First-principles data

crystal; space group; system; functional; result
IGZO (ZnInGaO4); R3m; cobalt substitutional on indium; HSE06; "distance from the Co atom to its nearest neighbour, O (charge +1) 1.94 Å; displacement of the Co atom from the lattice site (charge +1) 0.01 Å; distance from the Co atom to its nearest neighbour, O (charge 0) 2.03 Å; displacement of the Co atom from the lattice site (charge 0) 0.00 Å; distance from the Co atom to its nearest neighbour, O (charge -1) 2.16 Å; displacement of the Co atom from the lattice site (charge -1) 0.00 Å"
lead zirconate titanate 50/50 (Pb2ZrTiO6); R3m; cobalt substitutional on titanium; HSE06; "distance from the Co atom to its nearest neighbour, O (charge +3) 1.93 Å; displacement of the Co atom from the lattice site (charge +3) 0.18 Å; distance from the Co atom to its nearest neighbour, O (charge -1) 1.81 Å; displacement of the Co atom from the lattice site (charge -1) 0.10 Å; distance from the Co atom to its nearest neighbour, O (charge -2) 2.06 Å; displacement of the Co atom from the lattice site (charge -2) 0.09 Å"